Computed values

[LC-ωPBE-D3(BJ)/SMD//B3LYP-D4] cleavage of the Si–C bond in Si(OH)₃-CH(SiH₃)₂ (model cluster for SiC or SiCO) by aqueous HF₂⁻, with 3 extra explicit water molecules and 1 M etchant, via an associative route (remark: this method missed its lab check): Gibbs energy barrier at 25 °C (largest rise from the reactants or any minimum reached first) = 136.8 kJ/mol, log10 of the Eyring rate per bond in s⁻¹ (25 °C, 1 mol/L of etchant) = -11.2
[DLPNO-CCSD(T)/CBS//B3LYP-D4 plus ωB97M-V/SMD solvation] aqueous-phase water attack that cleaves the Si-O bond of a low-k carbon-doped oxide model (the Si(CH₃)(OH)₂-OSiH₃ cluster), in neat water with 3 additional explicit waters, associative route (remark: this method missed its lab check): Gibbs energy barrier at 25 °C (largest rise from the reactants or any minimum reached first) = 117.7 kJ/mol, log10 of the Eyring rate per bond in s⁻¹ (25 °C, in pure water) = -7.8
[r²SCAN-D4/SMD//B3LYP-D4] aqueous Ge-O scission with OH⁻ as the etching species (GeCl(OH)₂-OGeH₃ cluster for GeO₂), with 3 extra explicit water molecules and 1 M etchant, via an associative route (remark: this method missed its lab check): Gibbs energy barrier at 25 °C (largest rise from the reactants or any minimum reached first) = 56.1 kJ/mol, log10 of the Eyring rate per bond in s⁻¹ (25 °C, 1 mol/L of etchant) = 3.0
[LC-ωPBE-D3(BJ)/SMD//B3LYP-D4] aqueous cleavage of the Si-O bond of Si(CH3)3-OSiH3 (a cluster model of a low-k organosilicate) by acetic acid, with 3 extra explicit water molecules and 1 M etchant, via an associative route (remark: this method missed its lab check): Gibbs energy barrier at 25 °C (largest rise from the reactants or any minimum reached first) = 118.6 kJ/mol, log10 of the Eyring rate per bond in s⁻¹ (25 °C, 1 mol/L of etchant) = -8.0
[ωB97M-V/C-PCM//B3LYP-D4] Ge–Si bond cleavage by aqueous HF₂⁻ in Ge(OSiH₃)₂(SiH₃)-SiH₃ (a cluster model of SiGe beneath its native oxide), with 3 extra explicit water molecules and 1 M etchant, via an associative route (remark: this method missed its lab check; rough, as its top isn't a saddle; ωB97M-V's barriers for Ge and SiGe are far above those from measured etch rates): Gibbs energy barrier at 25 °C (largest rise from the reactants or any minimum reached first) = 148.1 kJ/mol, log10 of the Eyring rate per bond in s⁻¹ (25 °C, 1 mol/L of etchant) = -13.1
[PBE0-D3(BJ)/SMD//B3LYP-D4] the aqueous cleavage of the Si-N bond of Si(NH2)3-N(CH3)2 (a cluster model of SiCN) by H3PO4, 3 further explicit waters, etchant at 1 mol/L, an alternative to the lowest path found, associative path (remark: this method missed its lab check; ωB97M-V's Si-N barriers are far below those from measured etch rates): Gibbs energy barrier at 25 °C (largest rise from the reactants or any minimum reached first) = 53.8 kJ/mol
[LC-ωPBE-D3(BJ)/SMD//B3LYP-D4] the aqueous cleavage of the Si-Si bond of Si(OH)3-SiH3 (a cluster model of silicon) by OH⁻, 4 further explicit waters, etchant at 1 mol/L, associative path (remark: this method missed its lab check): Gibbs energy barrier at 25 °C (largest rise from the reactants or any minimum reached first) = 57.2 kJ/mol, log10 of the Eyring rate per bond in s⁻¹ (25 °C, 1 mol/L of etchant) = 2.8
[ωB97M-V/C-PCM//B3LYP-D4] the aqueous cleavage of the Si-B bond of Si(OH)3-BH3⁻ (a cluster model of boron-doped silicon) by HF, 3 further explicit waters, etchant at 1 mol/L, direct path with no adduct (remark: this method missed its lab check): Gibbs energy barrier at 25 °C (largest rise from the reactants or any minimum reached first) = 72.6 kJ/mol, log10 of the Eyring rate per bond in s⁻¹ (25 °C, 1 mol/L of etchant) = 0.1
[PBE0-D3(BJ)/SMD//B3LYP-D4] Si(OH)₃-NHSiH₃ + H₃O⁺ acid hydrolysis reaction in water (Si–N cleavage, silicon nitride cluster model), with 3 extra explicit water molecules and 1 M etchant, via an associative route (remark: this method missed its lab check; ωB97M-V's Si-N barriers are far below those from measured etch rates): Gibbs energy barrier at 25 °C (largest rise from the reactants or any minimum reached first) = 43.1 kJ/mol, log10 of the Eyring rate per bond in s⁻¹ (25 °C, 1 mol/L of etchant) = 5.2
[ωB97M-V/C-PCM//B3LYP-D4] Si-N bond-breaking reaction in wet etching of silicon nitride by aqueous F⁻ (cluster model Si(NH₂)₃-NHSiF₃), with 3 extra explicit water molecules and 1 M etchant, via an associative route (remark: this method missed its lab check; ωB97M-V's Si-N barriers are far below those from measured etch rates): Gibbs energy barrier at 25 °C (largest rise from the reactants or any minimum reached first) = 79.1 kJ/mol, log10 of the Eyring rate per bond in s⁻¹ (25 °C, 1 mol/L of etchant) = -1.1
[LC-ωPBE-D3(BJ)/SMD//B3LYP-D4] aqueous cleavage of the Si-O bond of Si(C2H5)(OH)2-OSiH3 (a cluster model of a low-k film or a silane's monolayer) by OH⁻, with 3 extra explicit water molecules and 1 M etchant, via an associative route (remark: this method missed its lab check): Gibbs energy barrier at 25 °C (largest rise from the reactants or any minimum reached first) = 72.6 kJ/mol, log10 of the Eyring rate per bond in s⁻¹ (25 °C, 1 mol/L of etchant) = 0.1
[ωB97M-V/C-PCM//B3LYP-D4] the aqueous cleavage of the Si-O bond of Si(OH)3-OSi(OSiH3)3 (a cluster model of SiO2) by HF, 3 further explicit waters, etchant at 1 mol/L, associative path (remark: this method missed its lab check): Gibbs energy barrier at 25 °C (largest rise from the reactants or any minimum reached first) = 66.2 kJ/mol, log10 of the Eyring rate per bond in s⁻¹ (25 °C, 1 mol/L of etchant) = 1.2